Simulation summary

| Formula | Space group | System | Method | Ionization energy [eV] | measured |
|---|---|---|---|---|---|
| MgO(001) slab | - | 8.4 Å film | r2SCAN | 5.45 | MgO (Fm-3m): ionisation energy 6.7 eV (MIES) |
| Rb2S3(100) slab | Cmc21 | 3.8 Å film | PBE+D3(BJ) | 4.02 | - |
| GaN(10-10) slab | - | 11.2 Å film | PBEsol | 5.75 | GaN (P63mc): ionisation energy 7.5 eV (p-type; sum of electron affinity and band gap) |
| Ba2YNbO6(110) slab | Fm-3m | 9.0 Å film | HSE06@PBE | 6.51 | - |
| MgZnNF | P-6m2 | (11-20) surface, 5.3 Å film | PBEsol | 4.59 | - |
| Cd2PI(11-20) slab | P3m1 | 10.9 Å film | PBE | 4.93 | - |
| HgSbSeS2 | - | 2D sheet | PBE | 5.81 | - |
| ZnWO4 | P2/c | (001) surface, 7.4 Å film | optB88-vdW | 7.87 | - |